Computed values

According to r²SCAN, a Ta$_6$C$_3$N(10-10) slab [R3] (terminated by Ta$_6$C$_3$N over Ta$_6$C$_3$N) has a work function Φ of 4.02 eV.